hybrid DFT (HSE06) run on alpha-quartz SiO2 in P3221, interstitial Si, net spin 1 μB at charge +3 and 0 μB at charge +2 (remark: one charge is never the lowest (negative U); an unsure charge correction; such barriers missed their lab check, and real ones can be far lower) finished: height of the crossing point above the initial-state minimum in the configuration coordinate diagram, hole capture at q = +2 = 0.02 eV, Marcus activation energy for hole capture by the defect in charge state +2 = 0.01 eV
hybrid DFT (HSE06) run on interstitial C near the interface of SiO2 with the polar 4H-SiC faces, (0001) and (000-1), 4.5 Å into the amorphous SiO2 from interface 2, the C face, (000-1), of 4H-SiC against SiO2, bonded to 1 O + 1 Si at charge +2, bonded to 1 O + 2 Si at charge -2 (remark: one site in one model) finished: total spin moment in charge state -2 = 0.00 Bohr magnetons, closest-neighbor bond length of the C atom, to O, charge state -2 = 1.216 Å, q_IAO(C), charge state -2 = -0.20 e
hybrid DFT (HSE06) run on N dangling bond (backed by three Ga) with added F near the interface of Al2O3 on GaN(0001), 1.3 Å into the GaN from interface 2, the N face, (000-1), of GaN against Al2O3 (remark: one site in one model) finished: total spin moment in charge state 0 = 0.00 Bohr magnetons, closest-neighbor bond length of the F atom, to N, charge state 0 = 1.438 Å, q_IAO(F), charge state 0 = -0.20 e
transition-state theory on ωB97M-V//PBE0-D3(BJ) run on gas-phase reaction Ga(NEtMe)3 + HF → GaF(NEtMe)2 + HNEtMe (remark: not checked against measurements; the reactants first form a complex; the barrier from the reactants' complex may be much higher) finished: lg(k′/s⁻¹) at 300 °C and 100 Pa coreactant partial pressure, pseudo-first-order = 6.4, lg(k′/s⁻¹) at 400 °C and 100 Pa coreactant partial pressure, pseudo-first-order = 5.7
DFT (r2SCAN) run on interstitial H in amorphous In-Zn oxide (In:Zn = 1:1), 162-atom sample no. 7, Fermi level at the conduction band minimum, against ½H2 (remark: a learned potential made the glass; not checked against measurements) finished: formation energy of the most favorable site in the +1 charge state = -1.54 eV, formation energy E_f at the most favorable site for charge -1, with the -1 state restricted to the hydride = 0.99 eV
HSE06-D3(BJ)//r²SCAN+rVV10 run on non-crystalline InGaZnO4 with 6.9 surface OH groups per square nanometer, HfCl4 adsorbed on a full inhibitor layer of (dimethylamino)trimethylsilane (bound by SiMe3(NMe2) + H* → SiC3H9* + C2H7N; 3.4 per nm²), less one molecule per cell,, 1.16 nm² cell (remark: not checked against measurements; it binds more strongly between the inhibitors; one patch of a glass that a learned potential made; the slab has a lower form) finished: adsorption energy of the intact molecule, negative when bound = -0.65 eV
one-shot HSE06 on r²SCAN+rVV10 orbitals and geometries run on unsupported 6-cation-layer ZrO2 (100) slab cleaved from the monoclinic P21/c phase, with 1 NH3 taken up on each face per 28 Å² cell (remark: not checked against measurements; sensitive to the arrangement of H; the k-mesh can miss a band edge) finished: EA (bulk band edge, mean of both faces) = 1.25 eV
r²SCAN+rVV10 run on substrate-free 1L h-BN with one adsorbed Mo atom (remark: not checked against measurements) finished: uncharged-defect formation energy (μ_Mo from bulk bcc Mo) = 5.74 eV
PBE0-D3(BJ)//ωB97X-D3(BJ) run on pre-reaction complex of the gas-phase ligand exchange SiH2Cl2 + AlI3 → SiH2ClI + AlClI2, singlet (remark: not checked against measurements) finished: enthalpy relative to the separated reactants at 298 K = -38.0 kJ/mol
r²SCAN+rVV10 run on EtOH adsorbed on Si(111), with one H on each top Si atom, coverage 0.87 per nm², intact (remark: not checked against measurements) finished: binding energy to the surface (negative if bound) = -0.22 eV
scalar-relativistic r²SCAN run on an isolated pair of neutral Ar and Au atoms, lowest electronic state found, positive if the Au end is positive finished: μ at 0.3 Å separation = 3.88 D, μ at 0.35 Å separation = 3.87 D, μ at 0.4 Å separation = 3.76 D, μ at 0.45 Å separation = 2.79 D, μ at 0.5 Å separation = 0.01 D, μ at 0.6 Å separation = -1.06 D
transition-state theory on r²SCAN+rVV10 run on borophosphosilicate glass (BPSG) with 3 B and 2 P atoms per 14 Si atoms (Si28B6P4O75 cell), reaction B-O + H2 → B-H + H-O of one molecule with one B-O bond, at one 1.35 Å bond picked for a low transition state, with the attacked B bonded to 3 O, and the leaving O to 1 B and 1 Si at an angle of 134° to the bond (remark: not checked against measurements; the glass is a bond-switching model; may be several orders of magnitude too high; the highest of 2 saddles; the attacked bond doesn't fully break; no tunnelling or back reaction) finished: log₁₀ k (k in s⁻¹, from the reactant complex, 25 °C) = 0.7, log10 of the reaction rate per bond in s⁻¹ at 25 °C, in equilibrium with the gas at 1 bar = -9.1
r²SCAN-D4//ωB97X-D3(BJ) run on gaseous CrOBr3⁺, singlet, cation of: tribromooxochromium (remark: a ground state's spin is unsure) finished: relative electronic energy of the triplet (singlet = 0) = 1.58 eV
r²SCAN+rVV10 run on MnCl2 (10-14) surface, 1.58 nm² cell finished: valence band edge of the slab, referenced to the vacuum level = -6.20 eV, conduction band minimum of the slab relative to vacuum = -3.71 eV
LAK on r²SCAN geometries run on a-In-Ga-O (cation ratio In:Ga = 1:5), In atom (neighbours O at 2.06, 2.11, 2.14, 2.14, 2.41 and 2.52 Å; nearest metal Ga at 2.92 Å; 3.45 Å from the defect) at interstitial H (charge 0; as H on metal; nearest metals Ga at 2.2 Å, Ga at 2.9 Å, In at 3.1 Å, Ga at 3.3 Å and Ga at 3.3 Å) (remark: a learned potential made the glass; the structure isn't a minimum in HSE06; this form is never the stable one in HSE06) finished: atomic s spin population ρs in the PAW sphere = -0.001 electrons, np↑ − np↓ within the atomic PAW sphere = -0.001 electrons, atomic d spin population ρd within the PAW radius = 0.000 electrons
ωB97M-V//r²SCAN+rVV10 with a CCSD(T) cluster correction run on β-Si3N4(0001) substrate with reactive-site densities of 6.0 NH2/nm² and 6.0 NH/nm², reaction N-SiH2(NEt2)* + NH3 → N-SiH2(NH2)* + HNEt2 (co-reactant's ligand exchange; following N-H* + SiH2(NEt2)2 → N-SiH2(NEt2)* + HNEt2; the grafted Si is bonded to one NH of the surface), 1.50 nm² cell (remark: r2SCAN+rVV10 missed its lab check on barriers) finished: Ea from the adsorbed state = 1.63 eV, saddle-point energy relative to the separated reactants = 1.34 eV, barrier for the back reaction of the adsorbed products = 1.50 eV, ΔE‡_overall, largest rise from any state to a subsequent one, desorption step included = 1.63 eV
rev-vdW-DF2//r²SCAN+rVV10 run on Hf(NMe2)4 adsorbed on fluorinated rutile TiO2(110), with 5.2 terminal F and 5.2 bridging F per nm², coverage 0.87 per nm², reacted: its Hf on 2 F, rearranged, and in the adsorbate 1 Hf-N and 1 C-H bonds opened and 1 N-H and 1 C-N bonds formed (remark: not checked against measurements; electrons probably enter the slab's conduction band, so it's sensitive to the cell and method; depends on the slab's thickness; the surface is metastable, as it has a lower form; other products may be lower) finished: reactive adsorption energy from the gas (negative if exothermic) = -4.24 eV
r²SCAN+rVV10 run on free-standing HfO2 slab (parent phase: tetragonal P42/nmc, orientation: (101), cation layers: 6), indexed on a 3.6 × 3.6 × 5.2 Å cell, bare, doped with 1 Ta for Hf and 1 N for O per 45 Å² cell, dopants in the outermost cation layer (remark: not checked against measurements; the doped film is only metastable) finished: smallest Ta-to-N distance r_min = 3.95 Å, mean change in the vectors of bonds distant from the dopant sites = 0.02 Å
PBE0-D3(BJ)//ωB97X-D3(BJ) run on gas-phase ion-pair formation e⁻ + RhCp(NCMe) → RhCp⁻ + MeCN⁺ + e⁻, NCMe: acetonitrile (remark: not checked against measurements) finished: thermochemical threshold Eth(0 K) = 12.32 eV
rev-vdW-DF2 on r²SCAN+rVV10 geometries run on single Li atom on suspended 1H-MoS2 monolayer with a 21.8° 5-7 tilt grain boundary having S-S bonds (remark: not checked against measurements) finished: cross-layer diffusion barrier starting at the landing site = 0.90 eV
DFT (r2SCAN) run on amorphous indium gallium zinc oxide with an atomic ratio of In:Ga:Zn = 4:2:3, O atom (neighbours Zn at 1.87 Å (which has 4 O), In at 2.06 Å (5 O), In at 2.08 Å (6 O)), defect-free, quenched sample 2 (remark: not checked against measurements; a learned potential made the glass) finished: ΔEB(O 1s, initial state) with respect to the pristine-film O average = -0.48 eV
DFT (LDA) run on antiparallel bilayer of GaS in AbbA BaaB stacking, sites lettered from the bottom, anions in capitals (remark: not checked against measurements) finished: Ev vs. top-surface vacuum level = -6.089 eV, conduction-band minimum (CBM) measured from the upper-surface vacuum level = -4.121 eV
DFT (PBEsol) run on zinc-blende GaP in F-43m, interstitial Si, in the lowest form on its migration path (remark: a rival form or path lies close; not checked against measurements) finished: lowest principal value of the force dipole tensor at defect charge q = 0 (positive when it dilates the crystal) = 4.9 eV, intermediate eigenvalue of the elastic dipole tensor in charge state 0 (positive for lattice expansion) = 10.6 eV, largest principal value of the elastic dipole tensor in charge state 0 (positive for lattice expansion) = 20.0 eV
rev-vdW-DF2 run on CHCHC adsorbed on Hf/N-terminated HfN(100) (remark: the program warned about an electronic state) finished: Bader net charge Q_ads = -1.12 e, Δφ on adsorption at 1.03 nm² per adsorbate = 0.39 eV, highest harmonic vibrational frequency of the adsorbate = 2990 cm⁻¹
DFT (r2SCAN) run on cubic molybdenum in Im-3m, in uniaxial strain normal to (111), lateral lattice held (remark: past the first instability in r2SCAN) finished: energy relative to the unstrained structure at 15% tensile strain = 311.7 meV/atom, energy relative to the unstrained structure at 18% tensile strain = 418.9 meV/atom, energy relative to the unstrained structure at 21% tensile strain = 534.2 meV/atom, energy relative to the unstrained structure at 24% tensile strain = 656.5 meV/atom, energy relative to the unstrained structure at 27% tensile strain = 784.2 meV/atom, energy relative to the unstrained structure at 30% tensile strain = 915.7 meV/atom
r²SCAN+rVV10//rev-vdW-DF2 run on SiBr2Cl* dissociation to SiBr2* and Cl* on C54-phase TiSi2(131) with mixed Si/Ti termination (indexed with a < b < c) (remark: the same calculation in rev-vdW-DF2 missed its lab check; a reactant or product has no intact minimum; further bonds break past the saddle) finished: forward barrier Ea,fwd, referenced to the adsorbed reactant = 0.18 eV
r²SCAN-D4//ωB97X-D3(BJ) run on the gas-phase dissociative ionization e⁻ + Ru(C4H6)(CO) → Ru(CO)⁺ + 1,3-C4H6 + 2 e⁻, ligand: butadiene (remark: not checked against measurements) finished: thermochemical threshold Eth(0 K) = 10.48 eV
optB88-vdW//rev-vdW-DF2 run on SiFI3 on the silicon-terminated IrSi(011) surface, Miller index referred to axes b < a < c (remark: the same calculation in rev-vdW-DF2 missed its lab check; some starts fell apart, so it may be short-lived) finished: ΔE_ads (negative for stable adsorption) = -0.91 eV, E_f (vs. HF(g), SiH4(g), HI(g), H2(g)) = -4.18 eV
rev-vdW-DF2 run on 4H-SiC(0001), with one OH on each top Si atom, band of the O-H stretch of hydrogen-bonded OH bonded to Si (one mode per cell) at the reacting site after the step O-H* + SiMe3(NMe2) → O-SiMe3* + HNMe2, 1.0 nm² cell (remark: an idealized termination; the product may have lower forms) finished: harmonic frequency ω = 3602 cm⁻¹
r²SCAN with HSE06 band edges run on orthorhombic HZO in Cmmm, As interstitial defect (remark: a lower state may be missing; the guest may have taken a host atom's site; the host's gap may be too narrow) finished: trap level Et − Ev (3+/1-) = 3.45 eV, trap depth Ec − Et (3+/1-) = 1.85 eV
ωB97X-D3(BJ) run on gaseous Si(OMe)2(OiPr)⁻, singlet, anion of: isopropoxodimethoxosilicon finished: Hirshfeld charge q(Si) = 0.02 e, Hirshfeld charge summed over the atoms of a single methoxo ligand = -0.33 e, OiPr Hirshfeld charge = -0.36 e
HSE06 ΔSCF on r²SCAN geometries run on germanium, substitutional Al next to substitutional N, at the measured lattice, charge -2, atom: Al with 1 N at 1.87 Å and 3 Ge at 2.49 to 2.54 Å, part of the defect (remark: such values missed their lab check, which had only other elements; one k-point can split like atoms by about 0.3 eV) finished: Al 2p BE shift referenced to the aluminum-on-germanium defect with charge -1 = 0.57 eV